Calculated properties

Crystal & Symmetry & Functional & Incompressibility [GPa] & measured \\
\hline
3C-SiC & F-43m & r2SCAN meta-GGA & 227 & bulk modulus = 227 GPa (3C, Raman) \\